HfV2Al4 (I4/mmm, tetragonal); WC; DOS near E_F (about ±0.2 eV) 0.495 states/eV per atom
CaPdAg4 (F-43m, cubic), +1% isotropic strain within the (111) plane; DFT-HSE06; DOS near E_F (about ±0.2 eV) 0.255 states/eV per atom; total energy per atom referenced to zero strain 1.454 meV atom⁻¹; average in-plane stress (tensile positive) 1.196 GPa
Rb2Na2MgZn3As4 (Fmm2, orthorhombic); DSH; theoretical minimum direct energy gap 1.187 eV
alpha-GeTe (R3m), -1% uniaxial strain along [1-100]; DFT-PBEsol; lowest optical phonon frequency at Γ (imaginary shown as negative) 75.08 cm-1